According to Boltzmann transport with scattering in proportion to the density of states (r2SCAN's bands fitted to HSE06's, with spin-orbit coupling), NaTlO2 (R-3m) (temperature: 600, bands: hse06, doping: 21) has a thermopower at 600 K for hole doping of 10²¹ cm⁻³ in the DOS scattering model of 144 μV/K. According to Boltzmann transport with scattering in proportion to the density of states (r2SCAN's bands fitted to HSE06's, with spin-orbit coupling), Cu2HgSiS4 (I-42m) (temperature: 600, bands: hse06, doping: 21) has a thermopower at 600 K for hole doping of 10²¹ cm⁻³ in the DOS scattering model of 104 μV/K.